DFT results

compound; space group; case; theory; result; lab value
TiMo2TaSi4; Pmm2; -1.5% uniaxial strain along [010]; GGA-PBEsol; mean atomic volume 14.6 Å³/atom; -
ordered Ge0.3Si0.7; I-4m2, #119; -; GGA-PBEsol; "transverse sound velocity vt of the polycrystalline aggregate 4.192 km/s; Debye temperature ΘD from the average sound velocity 502.3 K"; -
CaHgI2; R-3m; +4.5% biaxial strain in the (11-20) plane; PET-OMat-S (machine-learned potential); "strain energy 5.960 meV/atom; direction-averaged in-plane stress σip (positive for tension) 0.397 GPa"; -
Fe3Al; Fm-3m, #225; (001) in-plane biaxial strain of +2%; HSE; "electronic density of states near the Fermi level (within about 0.2 eV) 0.422 states/eV per atom; spin polarization around the Fermi energy -41.98 %; max. atomic spin moment ms 2.975 μ_B; strain energy -11.52 meV/atom; direction-averaged in-plane stress σip (positive for tension) -1.213 GPa"; unstrained Fe3Al (Fm-3m): ordered moment 2.14 μB (for Fe, Fe I site)